Computed values

Ra(100)/Lu(101̄0) was studied in r2SCAN+rVV10, where its work per unit area to separate the interface into two free surfaces equals 0.970 J/m^2, its shortest film–substrate distance equals 3.55 Å and its ΔΦ (film relative to the substrate) equals -1.37 eV.

Within r2SCAN+rVV10, CsCl(110)/rhombohedral Al₂O₃(0001) is found to have a work per unit area to separate the interface into two free surfaces of 1.03 J/m^2, a shortest film–substrate distance of 2.25 Å and an interface dipole of -0.765 eV.

Within r2SCAN+rVV10, TaB₂(101̄1)/Mo₂N(100) is found to have a work per unit area to separate the interface into two free surfaces of 3.11 J/m^2, a shortest film–substrate distance of 2.19 Å and a ΔΦ (film relative to the substrate) of 0.474 eV.

CaF₂(110)/NiF₂(100) was studied in r2SCAN+rVV10, where its work per unit area to separate the interface into two free surfaces equals 0.661 J/m^2, its shortest film–substrate distance equals 1.88 Å and its interface dipole equals -1.48 eV.

W(110)/Ta₂O₅(100) was studied in r2SCAN+rVV10 (remark: this method failed a lab check: a work of adhesion's change between two substrates), where its reversible work per unit area to separate the interface into two free surfaces equals 1.97 J/m^2, its W_adh (upper limit 2 × metal surface energy) equals 1.97 J/m^2 and its contact angle θ equals 120 deg.

PrOCl(001)/BaSnO₃(100) was studied in r2SCAN+rVV10, where its work per unit area to separate the interface into two free surfaces equals 0.626 J/m^2, its shortest film–substrate distance equals 2.68 Å and its interface dipole equals -0.869 eV.

Ti₃AlC₂(0001)/LuS(100) was studied in r2SCAN+rVV10, where its work per unit area to separate the interface into two free surfaces equals 2.27 J/m^2, its shortest film–substrate distance equals 2.61 Å and its ΔΦ (film relative to the substrate) equals 2.23 eV.

Zr(0001)/HfIr₃(100), coincidence cell 2 was studied in r2SCAN+rVV10, where its work per unit area to separate the interface into two free surfaces equals 6.40 J/m^2, its shortest film–substrate distance equals 2.58 Å and its ΔΦ (film relative to the substrate) equals -0.772 eV.

Within r2SCAN+rVV10, La₂SiO₅(010)/Au₂O₃(100) is found to have a work per unit area to separate the interface into two free surfaces of 1.58 J/m^2, a shortest film–substrate distance of 1.95 Å and an interface dipole of -0.750 eV.

R-3m PtCoO2(0001) on Fd-3m Bi2Ir2O7(111) was studied in r2SCAN+rVV10, where its work per unit area to separate the interface into two free surfaces equals 3.78 J/m^2, its shortest film–substrate distance equals 2.05 Å and its ΔΦ (film relative to the substrate) equals 1.60 eV.

TaB₂(101̄1)/GaP(110) was studied in r2SCAN+rVV10 (remark: this method failed a lab check: work of separation), where its work per unit area to separate the interface into two free surfaces equals 1.44 J/m^2.

Within r2SCAN+rVV10, cubic CdSe(110)/TmN(100) is found to have a work per unit area to separate the interface into two free surfaces of 0.584 J/m^2, a shortest film–substrate distance of 2.34 Å and an interface dipole of 1.30 eV.